First-principles data

Cl6 Co1 Cs1 Mo1 in F-43m, #216 by r2SCAN+U => D_calc 3.38 g/cm^3, signed distance to the hull of all other phases (positive above) 149 meV/atom
Ge4 Se3 Te1 in Pm, #6 by r2SCAN+rVV10 => D_calc 5.52 g/cm^3, signed distance to the hull of all other phases (positive above) 40 meV/atom, cohesive energy 3.52 eV/atom
K3 N3 W1 in C2/m, #12 by r2SCAN => D_calc 4.01 g/cm^3, signed distance to the hull of all other phases (positive above) 74 meV/atom, cohesive energy 4.07 eV/atom
Ba1 N1 Nb1 O2 in Pmc21, #26 by r2SCAN+rVV10 => D_calc 6.46 g/cm^3, cohesive energy 6.51 eV/atom
I1 Si1 Y1 in P-3m1, #164 by r2SCAN+rVV10 => D_calc 4.92 g/cm^3, signed distance to the hull of all other phases (positive above) -14 meV/atom, cohesive energy 4.71 eV/atom, density of states at the Fermi level 0.26 per eV per atom
hexagonal magnesium boronitride by PBE => D_calc 2.35 g/cm^3, signed distance to the hull of all other phases (positive above) 30 meV/atom, cohesive energy 4.65 eV/atom; vs observed: density 2.39 g/cm³ (hexagonal, Mg3BN3(I), low-pressure phase)
CeVO4 in I41/amd by PBE => D_calc 4.81 g/cm^3, cohesive energy 6.69 eV/atom, density of states at the Fermi level 0.95 per eV per atom; vs observed: density 4730 kg/m³, or 4.73 g/cm³ (295 K)
Ga1 Hf2 in I4/mcm, #140 by r2SCAN => D_calc 12.06 g/cm^3, signed distance to the hull of all other phases (positive above) -9 meV/atom, cohesive energy 5.65 eV/atom, density of states at the Fermi level 0.83 per eV per atom
NaBe(SO4)(OH) in P21/c by r2SCAN+rVV10 => D_calc 2.42 g/cm^3, signed distance to the hull of all other phases (positive above) 24 meV/atom, cohesive energy 4.69 eV/atom
SrCdGeS4 in Ama2 by r2SCAN => D_calc 3.83 g/cm^3, signed distance to the hull of all other phases (positive above) -30 meV/atom, cohesive energy 3.82 eV/atom; vs observed: density 3.908 g/cm³ (orthorhombic, X-ray density)
Cs2NiCoO4 in I-4 by r2SCAN+U => D_calc 5.24 g/cm^3, signed distance to the hull of all other phases (positive above) 86 meV/atom
La3Mg in Fm-3m by PBE => D_calc 5.36 g/cm^3, cohesive energy 3.50 eV/atom, density of states at the Fermi level 1.79 per eV per atom
SrNi5Si2P in Cmcm by r2SCAN => D_calc 6.27 g/cm^3, cohesive energy 4.85 eV/atom, density of states at the Fermi level 0.41 per eV per atom
Ba3Re2O9 in R-3m by r2SCAN => D_calc 7.87 g/cm^3, signed distance to the hull of all other phases (positive above) -22 meV/atom, cohesive energy 5.85 eV/atom, density of states at the Fermi level 0.23 per eV per atom
lutetium carbodiimide in R32, #155 by r2SCAN+D3 => D_calc 4.73 g/cm^3, signed distance to the hull of all other phases (positive above) 47 meV/atom
YPO4 in F-43m by r2SCAN => D_calc 2.05 g/cm^3, signed distance to the hull of all other phases (positive above) 261 meV/atom, cohesive energy 6.18 eV/atom; vs observed: YPO4 (I41/amd): density 4.31 g/cm³